{"compound": "Y2ScInN4", "space_group": "I4/mmm", "system": "at 3 GPa", "method": "r2SCAN meta-GGA", "unit-cell edge length a [Å]": 4.727, "cell parameter along the c axis [Å]": 9.489, "theoretical density [g/cm³]": 6.166, "mean distance to the closest neighbouring atom [Å]": 2.317, "shortest center-to-vertex distance in the N coordination polyhedron [Å]": 2.237, "longest N bond length in the first coordination shell [Å]": 2.508}
{"compound": "LuIrCoIn", "space_group": "Imm2", "method": "DFT (PBEsol)", "DOS near EF (about ±0.4 eV) [states/eV per atom]": 0.511}